Simulation summary

Hf2TiRh (P4/mmm), on the lattice of Hf2MnRh by r²SCAN+rVV10 -> theoretical energy gap 0.00 eV
SrNbO3 (No. 140) by rSCAN -> theoretical energy gap 0.00 eV
ordered ZrTaSi0.25Ge0.75 (No. 38) by DFT-LDA -> theoretical energy gap 0.00 eV
RuAl5 (No. 123) by rMS-RPBEl -> theoretical energy gap 0.00 eV
InGa2SbN4 (R3m) by DFT-LDA -> theoretical energy gap 0.00 eV
LaPdSi (No. 109) by r²SCAN+SOC -> theoretical energy gap 0.00 eV
Ba2LiAuAs2 (No. 187), -1% biaxial strain in the (10-10) plane by r2SCAN meta-GGA -> theoretical energy gap 0.00 eV
ordered Sn0.25Si0.75 (No. 8) by HISS -> theoretical energy gap 1.05 eV
NbRuCu4 (No. 216) by DFT-LDA -> theoretical energy gap 0.00 eV
Mg3HfTi2Ir3Al3 (No. 44) by DFT (PBEsol) -> theoretical energy gap 0.99 eV
ZnGa2Se4 (P-42m) by mBJ -> theoretical energy gap 2.22 eV; vs measured: ZnGa2Se4 (phase not stated): band gap 2.2 eV (298 K, approximate)
HfCuAg (No. 107) by HSE12s -> theoretical energy gap 0.00 eV
TiMnTe4 (No. 164), at 0.5 GPa by HSE06 hybrid DFT -> theoretical energy gap 0.00 eV
GaBP2 (No. 8) by HSE06 hybrid DFT -> theoretical energy gap 1.31 eV
Ca2AsPS6 (No. 146), -1% biaxial strain in the (0001) plane by r²SCAN+D3(BJ) -> theoretical energy gap 2.65 eV
TlBiSTe (No. 160) by DD-RSH-CAM -> theoretical energy gap 0.87 eV
HfTa2V3C3 (No. 156) by DFT-LDA -> theoretical energy gap 0.00 eV
CuAl5 (Pmmm) by HSE06 hybrid DFT -> theoretical energy gap 0.00 eV
CdAlSbSe (No. 160), -1.2% biaxial strain in the (0001) plane by DFT-LDA -> theoretical energy gap 0.34 eV
InAl3As4 (I-42m), on the lattice of InAl3P4 by HSE06 hybrid DFT -> theoretical energy gap 2.01 eV
Sb2Se2Te (R3m) by r²SCAN+D3(BJ) -> theoretical energy gap 0.53 eV
ZrNbWPd (No. 71), +2% uniaxial strain along [010] by HSEsol -> theoretical energy gap 0.00 eV
Sr2PdGa3 (No. 187) by HSE06 hybrid DFT -> theoretical energy gap 0.00 eV
ordered Ti2CS0.5Se0.5 (No. 187) by HSE06 hybrid DFT -> theoretical energy gap 0.00 eV